First-principles data

Within r2SCAN+rVV10//rev-vdW-DF2, SiFI₂* dissociation to SiFI* + I* on Si-terminated IrSi(011) (cell axes ordered b < a < c) (remark: not checked against measurements) is found to have a surface reaction energy ΔE, each adsorbate in its own cell of -0.76 eV. The reaction LaH2* + F* + SiH4(g) → LaH3* + SiH3F(g) at a top La atom (originally bonded to 9 F) on LaF₃(0001) facet (1.33 nm² surface cell) was studied in RPBE//r2SCAN+rVV10 (remark: not checked against measurements), where its ΔE_uptake of the ligand equals 1.02 eV. an orthorhombic (Pca2_1) ZrO₂(001) ferroelectric capacitor with Ta-terminated TaN(111) electrodes at zero bias (8-cation-layer single-domain film, rock-salt TaN electrodes strained to match it, atomically abrupt interfaces, polarization relative to the cubic fluorite phase, layers counted from the interface at the tail of the polarization vector) was studied in r2SCAN+rVV10 (remark: not checked against measurements; an electrode reconstructed), where its local cation–anion polar displacement normal to the interface at cation plane 2 equals 0.31 Å, its local cation–anion polar displacement normal to the interface at cation plane 3 equals 0.32 Å, its local cation–anion polar displacement normal to the interface at cation plane 4 equals 0.32 Å, its local cation–anion polar displacement normal to the interface at cation plane 5 equals 0.33 Å, its local cation–anion polar displacement normal to the interface at cation plane 6 equals 0.33 Å and its local cation–anion polar displacement normal to the interface at cation plane 7 equals 0.33 Å. polar orthorhombic (Pca21) ZrO2 with Ge on 6.25% of the cation sites ((001) film at -1% biaxial strain, one quasi-random Zr30Ge2O64 cell, lowest unconstrained path found for polarization reversal in 32 formula units) was studied in HSE06 on r2SCAN+rVV10 geometries, where its theoretical bandgap (at the transition state) equals 5.58 eV. Within HSE06 (partly with r2SCAN force constants) + T-matrix and Boltzmann transport, Ce on the Al site in alpha-Al₂O₃ [#167] (net charge +1 per defect, number density 1 x 10^20/cm^3, scattering by free charge carriers excluded) (remark: the same calculation in r2SCAN missed its lab check on dopants that give free carriers; the defect's scattering is probably a little low; may not be converged in the phonon mesh) is found to have a lattice thermal conductivity perpendicular to the c axis at 300 K of 24.2 W m-1 K-1 and a lattice thermal conductivity along the c axis at 300 K of 25.1 W m-1 K-1. Within hybrid DFT (HSE06), a missing Si atom near the interface of SiO₂ on the polar faces of 4H-SiC (3.2 Å from interface 1 toward the 4H-SiC bulk, Si face (0001) of 4H-SiC in contact with SiO₂, C-coordinated site, CN = 4) (remark: one site in one model; a metastable level; the defect moves or rebonds away from this site; this method missed its lab check) is found to have an ε(+1/0) − E_VBM, 4H-SiC of 2.29 eV, an energy of the 4H-SiC CBM above the +1/0 transition level of 0.84 eV, a (+1/0) charge transition level above the a-SiO₂ VBM of 4.43 eV, a CTL (+1/0) depth below the a-SiO₂ CBM of 3.05 eV, an ε(0/-1) − E_VBM, 4H-SiC of 1.45 eV and an energy of the 4H-SiC CBM above the 0/-1 transition level of 1.68 eV. Within r2SCAN-D4/SMD//B3LYP-D4, the aqueous cleavage of the Si-O bond of Si(OH)2F-OSiH3 (a cluster model of SiO2) by water (helped by NH4⁺) (associative pathway, 3 additional explicit waters, etchant concentration 1 mol/L) (remark: this method missed its lab check) is found to have a Gibbs free energy of association of the separated reactants into the reactant complex at 25 °C of 8.6 kJ mol⁻¹, a free energy of the Si–O bond-forming transition state TS1 relative to the isolated reactants at 25 °C of 46.7 kJ mol⁻¹, a free energy of intermediate 1 (adduct) at 25 °C with respect to the separated reactants of 35.3 kJ mol⁻¹, a Gibbs free energy change from the separated reactants to the second intermediate, an adduct, at 25 °C of 45.9 kJ mol⁻¹, a Gibbs energy of the third reaction intermediate (adduct) minus the summed Gibbs energies of the individual reactants at 25 °C of 47.3 kJ mol⁻¹ and a ΔG(TS4) vs. separated reactants (Si–O cleavage, 25 °C) of 54.6 kJ mol⁻¹. Within ωB97X-D3(BJ), gaseous SnH(OH)3⁻ (doublet, anion of: hydridotrihydroxotin) is found to have a maximum O-Sn-O angle of 107 deg. Within HSE06 on r2SCAN geometries, an O atom (neighbours Zn at 1.99 Å (which has 4 O), In at 2.04 Å (4 O), In at 2.10 Å (5 O); 2.31 Å from the defect) at an O vacancy (charge +2; the missing O was bonded to 2 In, 1 Ga and 1 Zn; nearest metals In at 2.3 Å, Zn at 2.4 Å, In at 2.4 Å, Ga at 2.7 Å and Zn at 3.2 Å) in InGaZnO₄ (amorphous, quench rate = 3 K/ps) (remark: such values missed their lab check; a learned potential made the glass) is found to have an electric quadrupole coupling constant C_Q of the O-17 nucleus of 7.18 MHz and a η_Q of 0.24. Within B3LYP-D4/C-PCM with no outer waters, aqueous [Ge(C3H2O4)(OH)3(H2O)]⁻ (distorted octahedral, singlet, ligand bound by 2 carboxyl O; ligand, in any protonation state: malonate) is found to have a Ge–O(carboxy) bond length, shortest of 1.937 Å, a maximum Ge–O(carboxyl) bond distance of 1.945 Å, a d(Ge–OH) of 1.834 Å and a Ge–OH2 bond length of 2.273 Å. gaseous SeCl(NEtMe) (name: chloro(ethylmethylamido)selenium) was studied in ωB97M-V//ωB97X-D3(BJ) (remark: not checked against measurements; spin-contaminated), where its vertical detachment energy (VDE) of the anion as a loosely bound fragment complex equals 4.19 eV. a short-circuited Pt(001)/wurtzite AlN(0001)/Pt(001) capacitor (8 cation planes thick, fcc Pt strained to fit the film, abrupt single-domain model, at the interface that the polarization points toward) was studied in r2SCAN+rVV10 (remark: not checked against measurements), where its areal density of Al(film)–Pt(electrode) contacts equals 17.2 per nm², its shortest Al(film)–Pt(electrode) distance equals 2.48 Å and its average Al–Pt contact length (Al in the film, Pt in the electrode) equals 2.62 Å. Within r2SCAN+rVV10//rev-vdW-DF2, an adlayer of TaCp on N-terminated ε-TaN(10-11) (surface cell area 1.12 nm²) (remark: not checked against measurements) is found to have an E_form per adsorbate (mean, 0.9 nm⁻², reference states Ta(s), CH₄(g), H₂(g)) of 4.51 eV, an E_form per adsorbate (mean, 1.8 nm⁻², reference states Ta(s), CH₄(g), H₂(g)) of 4.48 eV, an E_form per adsorbate (mean, 2.7 nm⁻², reference states Ta(s), CH₄(g), H₂(g)) of 4.54 eV, an E_form per adsorbate (mean, 3.6 nm⁻², reference states Ta(s), CH₄(g), H₂(g)) of 4.59 eV and an E_form per adsorbate (mean, 4.5 nm⁻², reference states Ta(s), CH₄(g), H₂(g)) of 5.21 eV. the gas-phase dissociative ionization e⁻ + HfCp(OH)2 → Hf(OH)2⁺ + Cp + 2 e⁻ was studied in PBE0-D3(BJ)//ωB97X-D3(BJ) (remark: not checked against measurements), where its thermodynamic energy threshold E_thr at 0 K equals 10.69 eV. gaseous ZrClBr2 (name: dibromochlorozirconium) was studied in binary-encounter-Bethe (BEB) theory on Hartree-Fock orbitals with an ωB97M-V threshold (remark: not checked against measurements; Hartree-Fock's electronic state may differ from DFT's), where its total electron-impact ionization cross section at 50 eV equals 14.4 Å², its total electron-impact ionization cross section at 70 eV equals 14.8 Å², its total electron-impact ionization cross section at 100 eV equals 14.0 Å², its total electron-impact ionization cross section at 200 eV equals 10.7 Å², its total electron-impact ionization cross section at 500 eV equals 6.06 Å² and its total electron-impact ionization cross section at 1000 eV equals 3.63 Å². The reaction Si-O + H2O → Si-OH + H-O of one molecule with one Si-O bond in glassy La₂Si₂O₇ (scission of one typical 1.64 Å bond, first shell of attacked Si: 4 O, of departing O: 1 Si + 2 La, O-centered angles involving this bond 95° and 118°) was studied in r2SCAN on r2SCAN+rVV10 geometries (remark: the same calculation in r2SCAN+rVV10 missed its lab check on reaction energies; a learned potential made the glass; other bonds change too; the search is unsure in glasses with a metal), where its reaction energy ΔE referenced to the isolated molecule and the bare glass, negative if favorable equals 0.29 eV. electron-impact ion-pair formation from gas-phase NClBr₂ giving NBr₂⁺ and Cl⁻ was studied in CCSD(T)//ωB97X-D3(BJ) (remark: not checked against measurements), where its thermodynamic energy threshold E_thr at 0 K equals 7.58 eV. Within PBE0-D3(BJ), the gas-phase reaction SbH2Br → SbH + HBr is found to have an absolute wavenumber of the transition state's imaginary normal mode of 280 1/cm, an internuclear distance of the partially broken Sb-H bond in the activated complex of 2.048 Å, an internuclear distance of the partially broken Sb-Br bond in the activated complex of 3.151 Å and a TS Br-H bond distance (bond being made) of 1.571 Å. the reaction Ru(acac)3* → Ru(acac)2* + acac* on Ru(10-15) (acac: acetylacetonate) was studied in r2SCAN+rVV10//rev-vdW-DF2 (remark: the same calculation in rev-vdW-DF2 missed its lab check; the barrier may be too low, as DFT didn't follow the whole path; the barrier may be far too high, as the path may not begin at the reactant's lowest pose), where its intrinsic activation energy of the surface step, from the adsorbed reactant equals 0.67 eV and its transition-state energy relative to the gas-phase reactant equals -5.76 eV. Within DFT (r2SCAN), W-site Ir in amorphous W₅₀Si₂₀N₃₀ (average over sites) (remark: not checked against measurements; a learned potential made the glass; the glass settled further at some sites; other atoms move most in some hops; sites were chosen for an easy hop of the host's atom) is found to have an E_m (hop into adjacent W vacancy) of 0.87 eV and an activation energy offset from tungsten self-diffusion by vacancy hopping (migration energy difference minus vacancy binding energy) of -0.94 eV. the gas-phase dissociation GeHMe2⁻ → GeMe2⁻ + H was studied in ωB97M-V//ωB97X-D3(BJ) (remark: not checked against measurements), where its dissociation energy (T = 0 K) equals 3.04 eV. 6-atom Pd nucleus on a Mo(110) substrate (lowest total energy among the structures sampled, no cluster-surface reaction) was studied in DFT-PBEsol (remark: the same calculation in r2SCAN+rVV10 missed its lab check), where its average adatom–adatom binding energy per atom of the cluster, isolated-adatom reference (positive = attractive) equals 0.17 eV, its adatom detachment energy (one atom, final state an isolated adatom) equals 0.23 eV, its E/atom above the bulk metal equals -0.55 eV, its mean adsorption energy per atom relative to free atoms (positive = exothermic) equals 4.99 eV, its energy to split into supported clusters of 4 and 2 atoms equals 0.34 eV and its energy to split into supported clusters of 3 and 3 atoms equals 0.35 eV. Within HSE06 on r2SCAN+rVV10 geometries, h-BN-like bulk AlN (layers kept flat) with 25 cat.% In filling consecutive basal planes one at a time (supercell of Al₃₆In₁₂N₄₈, σ_ij = 0 for all components) (remark: not checked against measurements) is found to have a ΔE_VBM with respect to the wurtzite phase (aligned at anion sites) of -0.30 eV and an E_CBM − E_CBM(wurtzite), aligned at the anions of 0.61 eV. HfCl4 adsorbed on a full inhibitor layer of benzotriazole (bound by benzotriazole + OH* → C6H4N3* + H2O; 2.1 per nm²) on a-SiO₂ slab with 4.1 surface OH per nm² (1.45 nm² supercell) was studied in transition-state theory on r2SCAN+rVV10 (remark: not checked against measurements; one patch of a glass that a learned potential made; the slab has a lower form; with estimated vibrations), where its Arrhenius activation energy of molecular desorption at 250 °C equals 1.14 eV, its log10 of the pre-exponential for desorption of the adsorbed molecule without reaction, in s⁻¹, at 250 °C equals 17.3, its 150 °C rate constant for desorption as the intact molecule, as log10(k/s⁻¹) equals 3.7, its 250 °C rate constant for desorption as the intact molecule, as log10(k/s⁻¹) equals 6.3 and its 350 °C rate constant for desorption as the intact molecule, as log10(k/s⁻¹) equals 8.1.